Calculated properties

With DFT-LDA, we obtain for perovskite SrTiO3 with 1 Nb for Ti and 1 N for O in 8 formula units (lowest arrangement found, stress-free, space group P1, pseudocubic axes a ≤ b ≤ c, single domain at 0 K and fixed strain) (remark: the same calculation in r2SCAN+rVV10 missed its lab check; a very soft mode makes the permittivity uncertain along one axis; the cell is polar, so this may be a frozen ferroelectric's response; omits the quantum motion that keeps real SrTiO3 non-polar) an average total (electronic + ionic) dielectric constant of 254, a static relative permittivity along the a axis of 300, an εb(0) of 345 and a static εr along c of 117.
With LAK on r2SCAN geometries, we obtain for an In atom (bonded to 6 O; 3.85 Å from the defect) at interstitial H (charge -1; as a hydroxyl; nearest metals Zn at 2.3 Å, In at 2.5 Å, In at 2.6 Å, In at 2.8 Å and In at 2.8 Å) in amorphous ternary oxide containing indium and zinc in a mole ratio of 1 to 1 (remark: such values missed their lab check, which had only other elements; a learned potential made the glass; metals trap two of the electrons, and in HSE06 such forms are almost never as stable as charge +1; includes a lasting rearrangement of the glass) a C_Q (e²qQ/h) of ¹¹⁵In of 102 MHz.
With HSE06 on r2SCAN geometries, we obtain for an In atom (neighbours O at 2.06, 2.07, 2.17, 2.27, 2.36 and 2.46 Å; nearest metal Zn at 3.17 Å; 3.31 Å from the defect) at interstitial H (charge 0; as H on metal; nearest metals Zn at 1.7 Å, Zn at 2.1 Å, Zn at 2.8 Å, Zn at 3.0 Å and Zn at 3.1 Å) in amorphous ternary oxide containing indium and zinc in a mole ratio of 1 to 3 (remark: a learned potential made the glass; the structure isn't a minimum in HSE06; this method's Ga and In couplings were 30 to 70% too small in two measured radicals; the isotropic part lacks core polarization; this form is never the stable one in HSE06) a ¹¹⁵In isotropic hyperfine coupling constant of -25.4 MHz, a ¹¹⁵In hyperfine coupling tensor principal component (smallest in magnitude) of -25.1 MHz, a principal ¹¹⁵In hyperfine coupling constant of intermediate magnitude of -25.4 MHz and a ¹¹⁵In hyperfine coupling tensor principal component (largest in magnitude) of -25.8 MHz.
Calculations on one Ru adatom on Ru(0001) with substitutional Co at x = 0.25 in the first atomic layer with RPBE (remark: the same calculation in r2SCAN+rVV10 missed its lab check on metal adatoms; the added element's arrangement is assumed) yield an adatom adsorption energy, E_ads = E(slab+atom) − E(slab) − E(atom) of -4.903 eV.
Calculations on the band of the bend of SiH bonded to three Si (6 modes per cell) at the reacting site before the step N-H* + HfCl4 → N-HfCl3* + HCl on Si(100)-2×1 saturated with one NH2 and one H per dimer (NH2 groups aligned on one side of the row) (1.2 nm² cell) with rev-vdW-DF2 (remark: not checked against measurements) yield an IR band intensity per simulation cell (electric field along the surface normal) of 1.7 km/mol.
Calculations on polar orthorhombic (Pca21) Hf0.5Zr0.5O2 with Mg on 3.12% of the cation sites and compensating vacancies on 1.56% of the O sites ((111) film at -2% biaxial strain, one quasi-random Zr16Hf15MgO63 cell) with r2SCAN+rVV10 yield an effective coordination number of O of 3.4 and a mean bond length at O sites of 2.121 Å.
With ωB97M-V//PBE0-D3(BJ), we obtain for the gas-phase reaction MoOCl3 + H2 → Mo(O)HCl2 + HCl (remark: not checked against measurements) a heat of reaction at 298 K (ΔH, negative if exothermic) of 72.6 kJ/mol, a ΔG_rxn at 298 K and 1 bar of 65 kJ/mol, a ΔG_rxn at 500 K and 1 bar of 60 kJ/mol and a ΔG_rxn at 700 K and 1 bar of 55 kJ/mol.
Calculations on an additional sodium atom in the amorphous La2O3 matrix (charge +1, mean over cells) with DD-PBE0 on r2SCAN geometries (remark: not checked against measurements; a learned potential made the glass; a lower path may be missing) yield an Em for migration 10 Å away from the lowest-energy site of 2.74 eV.
With r2SCAN-D4//ωB97X-D3(BJ), we obtain for the gas-phase dissociative electron attachment e⁻ + Hf(vinyl)(OMe)3 → Hf(vinyl)(OMe)2⁻ + OCH3 (remark: not checked against measurements) a 0 K thermochemical limit for the reaction of 4.90 eV.
With r2SCAN + transition-state theory, we obtain for H_i in a-In-Ga-Zn-O (In:Ga:Zn = 1:3:6) (154-atom sample no. 2) (remark: a learned potential made the glass; the activation energy is too high, to judge by measurements) a common logarithm of the defect's diffusion coefficient in cm² s⁻¹, charge state +1, 100 °C of -17.6, a common logarithm of the defect's diffusion coefficient in cm² s⁻¹, charge state +1, 200 °C of -14.0, a common logarithm of the defect's diffusion coefficient in cm² s⁻¹, charge state +1, 300 °C of -11.7 and a common logarithm of the defect's diffusion coefficient in cm² s⁻¹, charge state +1, 400 °C of -10.1.
Calculations on the reaction P(SiH3)3(g) → P(SiH3)2* + SiH3* (dissociative adsorption) at two bonded surface atoms (bare Ge and bare Ge) on otherwise H-covered Ge(110) (1.36 nm² cell) with HSE06-D3(BJ)//r2SCAN+rVV10 (remark: not checked against measurements) yield an adsorption energy before reaction (negative if bound) of -1.28 eV and a reaction energy from separated reactants to product of -1.92 eV.
With harmonic transition-state theory on RPBE//rev-vdW-DF2, we obtain for CN(ads) → C(ads) + N(ads) on Mo(321) a decadic logarithm of the forward rate coefficient in s⁻¹ at 200 °C of 1.0, a decadic logarithm of the forward rate coefficient in s⁻¹ at 300 °C of 3.0, a decadic logarithm of the forward rate coefficient in s⁻¹ at 400 °C of 4.5 and a log10 of the reverse rate constant in s⁻¹ at 300 °C, per site at unit coverages of 0.9.
With HISS, we obtain for F on O's site in amorphous In-Ga-Zn oxide (In:Ga:Zn = 2:1:2) (at an O site originally bonded to Ga at 1.94 Å, Zn at 1.98 Å, Zn at 1.99 Å, In at 2.22 Å) (remark: a learned potential made the glass; not checked against measurements; one site in one model) a V_O filling energy per ½F2 (charge 0 vacant, +1 occupied, εF at the CBM, negative if energy is released) of -5.07 eV and a V_O filling energy per ½F2 (charge +2 vacant, +1 occupied, εF at the CBM, negative if energy is released) of -5.79 eV.
Calculations on the gas-phase reaction AuMe(CO) → AuMe + CO with PBE0-D3(BJ) yield an Au-L bond length in the reactant (L = leaving ligand, bound through C) of 1.930 Å, a total WMBO to the leaving ligand of 0.70, a relaxed force constant of the bond that breaks of 251 N/m, a Bader charge of the leaving ligand in the reactant of 0.02 e and a vertical electronic dissociation energy (unrelaxed fragments) of 155 kJ/mol.
Calculations on thermal ALD of CoSi on Co/Si-terminated CoSi(100) from CoCl2, then SiH2I2 (doses: 10 Pa for 2 s then 100 Pa for 10 s, with 5 s purges) with a mean-field microkinetic model on rev-vdW-DF2 (worse than guessing on published processes) (remark: this model missed its lab check; growth from the precursor alone may be false; some by-products' volatility is assumed; whether it grows is reversed if a metal atom can join or leave the film with one halogen; by-products leave only because the model's crowding weakens their binding; self-limited growth, off the film's composition; the amount may depend on the film's assumed reach) yield a net number of Co atoms deposited per unit area per cycle at 300 °C of 19 atoms/nm² and a net number of Si atoms deposited per unit area per cycle at 300 °C of 38 atoms/nm².
Calculations on Mo(NH3)I(ad) → Mo(NH2)I(ad) + H(ad) on β-Mo2N(001) (Mo/N-terminated) with RPBE//rev-vdW-DF2 yield a transition-state energy relative to the adsorbed reactant of 0.96 eV.